Compound; Symmetry; Theory; Volume [Å³/atom]
In₄PAsSb₂; I4̄; WC; 30.3